DFT results

r2SCAN+D4 gives FrLi₃Al₈Sb₄Te₈ (I4̄m2) a shear elastic modulus of 19 GPa and a Young's modulus of 49 GPa.
r²SCAN gives zinc pyroarsenate (Fdd2) a shear elastic modulus of 40 GPa and a Young's modulus of 106 GPa.